First-principles data

r²SCAN+D3(BJ) gives monoclinic CuGaTe2 (Pm) (-1.6% isotropic strain within the (001) plane) a computed Eg of 0.00 eV. Experimentally, unstrained CuGaTe2 (phase not stated) has a band gap of 1.23 eV (298 K, direct).
HSE06 predicts that cubic Cr3Co (Pm-3n) has a computed Eg of 0.00 eV.